With GGA-PBEsol, we obtain for Al2AsPSe6Te2 in P1 a shear modulus (Hill average) of 11.76 GPa, a Young's modulus (Hill average) of 30.07 GPa, a Poisson's ratio (Hill average) of 0.278, a longitudinal speed of sound in a polycrystal of 2.903 km/s and a transverse speed of sound in a polycrystal of 1.609 km/s.
Calculations on Sr3CaSe4 in Pm-3m with PET-OMAD-S (machine-learned potential) yield a shear modulus (Hill average) of 28.58 GPa, a Young's modulus (Hill average) of 71.79 GPa, a highest zone-centre vibration of the computed cell of 159.2 cm⁻¹, an energy of mixing from SrSe and CaSe in the Fm-3m structure of 16.80 meV/atom, a Poisson's ratio (Hill average) of 0.256 and a longitudinal speed of sound in a polycrystal of 4.414 km/s.